According to r2SCAN+rVV10//rev-vdW-DF2, O adatom on the Mo(110) surface with an initial O areal density of 4.6 nm⁻² (1.75 nm² cell) (remark: the same calculation in rev-vdW-DF2 missed its lab check on clean surfaces; the clean surface's cell may differ in width) has a coverage-induced change in adsorption energy from the clean surface (positive if weaker) of 0.15 eV.
According to optB88-vdW//rev-vdW-DF2, H₂ on O-precovered Ru(101̄5) (11.8 O/nm²) (1.35 nm² cell) (remark: the same calculation in rev-vdW-DF2 missed its lab check on clean surfaces; it may split as it lands; the search may have missed a lower arrangement of the layer) has a coverage-induced change in adsorption energy from the clean surface (positive if weaker) of 0.30 eV.